With r2SCAN ΔSCF on r2SCAN+rVV10 geometries, we obtain for a surface Ru atom (bonded to 6 Al and 4 Ru, and to N of the adsorbate; 0.2 Å above the adsorbate-free surface's top heavy atom; one of 2 alike) beside intact adsorbed NH2 on clean (110) surface of RuAl (1.00 nm⁻² coverage) (remark: its lab check passed, but had no case like this; its calibration, in a metal, may not carry over) an E_B(Ru 3d5/2) (E_F = 0, calibrated to one experimental line) of 279.06 eV. With RPBE ΔSCF on r2SCAN+rVV10 geometries, we obtain for a surface Ru atom (bonded to 9 Ru, and to Mo of the adsorbate; level with the adsorbate-free surface's top heavy atom) beside the adsorbed product of the step MoCl5 → MoCl4* + Cl* on clean Ru(0001) (0.99 nm⁻² coverage) (remark: its lab check passed, but had no case like this; the product may have lower forms) an E_B(Ru 3d5/2) (E_F = 0, calibrated to one experimental line) of 279.98 eV and a Ru 3d5/2 CLS relative to the substrate component of -0.02 eV.